DFT results

film of TaB<sub>2</sub>(0001) on InP(111)B, lattice match 2 by r2SCAN+rVV10 -> minimum interfacial distance 2.51 angstrom, dipole potential step across the interface -0.178 eV
Pnma GdScO3(001) on I-42d CuInS2(110), fit 2 by r2SCAN+rVV10 with HSE06 band edges (remark: 4f levels left out) -> valence-band edge of GdScO<sub>3</sub> above that of CuInS<sub>2</sub> -1.62 eV, conduction-band edge of GdScO<sub>3</sub> above that of CuInS<sub>2</sub> 3.47 eV